First-principles data

GeSe2 in non-crystalline form, reaction Se-Se + HCl → Se-Cl + H-Se of one molecule with one Se-Se bond, at one 2.34 Å bond picked for a low transition state and for a low product, with the attacked Se bonded to 1 Se and 1 Ge, and the leaving Se to 1 Se and 1 Ge at an angle of 101° to the bond, in the product by r2SCAN+rVV10 (remark: a learned potential made the glass; the attacked bond doesn't fully break) → distance d between the Se at the site of attack and the leaving Se 2.83 angstrom, separation between the Se under attack and the incoming molecule's Cl 2.30 angstrom, d(Cl_molecule–H_transferred) 5.36 angstrom, distance d(Se–H) between the leaving and transferred atoms 1.48 angstrom
As2Se3 in non-crystalline form, reaction Se-Se + H2O → Se-OH + H-Se of one molecule with one Se-Se bond, at one 2.37 Å bond picked as typical, with the attacked Se bonded to 1 Se and 1 As, and the leaving Se to 1 Se and 1 As at an angle of 101° to the bond, with the molecule beside it, before it reacts by r2SCAN+rVV10 (remark: a learned potential made the glass) → distance d between the Se at the site of attack and the leaving Se 2.33 angstrom, separation between the Se under attack and the incoming molecule's O 3.92 angstrom, d(O_molecule–H_transferred) 0.98 angstrom, distance d(Se–H) between the leaving and transferred atoms 2.36 angstrom